DFT results

Calculations on TaVO5 (tantalum vanadium oxide) (P4/n) with r²SCAN+U yield a magnetic moment per atom of 0.00 μ_B/atom.
With an optimally tuned hybrid with spin-orbit coupling, we obtain for Al2CuPN4 (Pnma) a calculated bandgap energy of 4.37 eV.